DFT results

Crystal  Space group  Case  Functional  Average nearest-neighbour interatomic distance [Å]  Vertical distance between the film's topmost and bottommost nuclei [Å]  Shortest interatomic distance [Å]
2H-LiNbS2 (11-20) surface  -  5.0 Å film  PBEsol  2.409  3.646  2.335
thortveitite (scandium pyrosilicate)  C2/m  (1 1 0)-oriented surface, 5.0 Å film  LDA  1.697  4.008  1.622
monoclinic BeHgTe3Zn (0 1 0) surface  Cm  4.3 Å film  r2SCAN  2.474  2.593  2.355
ilmenite sodium metaantimonate (11-20) surface  -  8.0 Å film  r2SCAN  2.013  7.581  1.849